Formula & Symmetry & System & Method & Remark & Result \\
\hline
Ge-I & - & nearest-neighbor P$_{\mathrm{Ge}}$–H$_{\mathrm{i}}$ pair, at the measured lattice, charge 0, atom: Ge with 1 H at 1.60 Å, 3 Ge at 2.42 Å and 1 P at 3.11 Å, 1.6 Å from the defect & PBEsol ΔSCF on r2SCAN geometries & such values missed their lab check; one k-point can split like atoms by about 0.3 eV & change in germanium 2p binding energy from its perfect-crystal value -0.24 eV \\
beta-Si$_3$N$_4$ & P6$_3$/m, No. 176 & nearest-neighbor Ge$_{\mathrm{Si}}$–H$_{\mathrm{i}}$ pair, charge +1, atom: Ge with 4 N at 1.79 to 1.92 Å, part of the defect & r2SCAN ΔSCF & such values missed their lab check & Ge 2p core-level shift with respect to Ge_Si in the 0 charge state 0.90 eV; initial-state component of the Ge 2p XPS chemical shift, referenced to germanium substituting for silicon in the 0 charge state 0.91 eV; final-state relaxation contribution to the Ge 2p BE shift (reference: Ge on the Si sublattice at charge 0) -0.01 eV \\
diamond cubic Si & Fd$\bar{3}$m, No. 227 & nearest-neighbor Al$_{\mathrm{Si}}$–Ge$_{\mathrm{Si}}$ pair, charge -1, atom: Ge with 3 Si at 2.38 Å and 1 Al at 2.43 Å, part of the defect & PBEsol ΔSCF on r2SCAN geometries & such values missed their lab check; one k-point can split like atoms by about 0.3 eV & Ge 2p core-level shift with respect to Ge_Si in the 0 charge state -0.69 eV \\
rutile GeO$_2$ & - & F$_{\mathrm{O}}$, charge +1, atom: Ge with 5 O at 1.81 to 1.88 Å and 1 F at 2.02 Å, 2.0 Å from the defect & HSE06 ΔSCF on r2SCAN geometries & such values missed their lab check & change in germanium 2p binding energy from its perfect-crystal value 0.74 eV \\
nitrided SiO2 on Si0.75Ge0.25(110) strained to Si & - & Ge atom (bonded to 4 Si at 2.38 to 2.40 Å; 8.6 Å into the Si0.75Ge0.25 from the interface) in a stack & r2SCAN ΔSCF on HSE06 geometries & atoms' shifts narrowly missed their lab check; one small model of the interface & Ge 2p XPS peak shift toward higher binding energy from the average position inside the Si$_{0.75}$Ge$_{0.25}$ 0.00 eV \\
2H-AlN & - & nearest-neighbor Ge$_{\mathrm{Al}}$–O$_{\mathrm{N}}$ pair, charge 0, atom: Ge with 3 N at 1.99 Å, part of the defect & r2SCAN ΔSCF & such values missed their lab check & Ge 2p core-level shift with respect to Ge_Al in the +1 charge state -2.11 eV; initial-state component of the Ge 2p XPS chemical shift, referenced to germanium substituting for aluminum in the +1 charge state -1.90 eV; final-state relaxation contribution to the Ge 2p BE shift (reference: Ge on the Al sublattice at charge +1) -0.21 eV \\
4H-SiC & - & nearest-neighbor Ge$_{\mathrm{Si}}$–O$_{\mathrm{C}}$ pair, 4H polytype, charge 0, on the Si site with 4 C at 1.89 to 1.90 Å and the C site with 4 Si at 1.89 Å, atom: Ge with 3 C at 1.96 to 2.07 Å and 1 O at 2.45 Å, part of the defect & r2SCAN ΔSCF & such values missed their lab check & Ge 2p core-level shift with respect to Ge_Si in the 0 charge state -0.65 eV; initial-state component of the Ge 2p XPS chemical shift, referenced to germanium substituting for silicon in the 0 charge state -0.32 eV; final-state relaxation contribution to the Ge 2p BE shift (reference: Ge on the Si sublattice at charge 0) -0.33 eV \\
zinc-blende SiGe & F-43m & interstitial Zn, an ordered alloy, charge 0, atom: Ge with 4 Si at 2.39 to 2.46 Å and 1 Zn at 2.82 Å, 2.8 Å from the defect & r2SCAN ΔSCF & such values missed their lab check; one k-point can split like atoms by about 0.3 eV & change in germanium 2p binding energy from its perfect-crystal value 0.06 eV; initial-state contribution to the Ge 2p core-level shift relative to the perfect crystal 0.13 eV; final-state contribution to the Ge 2p core-level shift relative to the perfect crystal -0.07 eV \\